Simulation summary

orthorhombic KBiNb2O6 (Pmm2, no. 25) was studied in MACE-MPA-0 (machine-learned potential), where its lowest optical phonon frequency at Γ (imaginary shown as negative) equals 46.88 cm⁻¹. monoclinic Na2SnCSbO7 (P21/m, no. 11) was studied in MACE-MPA-0 (machine-learned potential), where its lowest optical phonon frequency at Γ (imaginary shown as negative) equals -47.16 cm⁻¹. cubic YRh3C (Pm-3m, no. 221) (under uniaxial strain of +3% in the [111] direction) was studied in PET-OMAD-S (machine-learned potential), where its lowest optical phonon frequency at Γ (imaginary shown as negative) equals 115.1 cm⁻¹. antifluorite Mg2Sn (applied [001]–[110] shear of +1.5%) was studied in PET-OMAD-S (machine-learned potential), where its lowest optical phonon frequency at Γ (imaginary shown as negative) equals 182.8 cm⁻¹.